| Compound | Symmetry | Case | Functional | Remark | Density of states at the Fermi level [states/(eV atom)] |
|---|---|---|---|---|---|
| AlSc2 | P6_3/mmc, no. 194 | randomly distributed Al vacancies, 5.9 per 100 lattice sites, or 18% of the Al sites | r2SCAN on PBEsol geometries | many defects may have changed form on relaxing | 1.1 |
| triniobium aluminide | Pm-3n, no. 223 | randomly distributed substitutional Nb on Al sites, 6.2 per 100 lattice sites, or 25% of the Al sites | LDA on PBEsol geometries | - | 1.2 |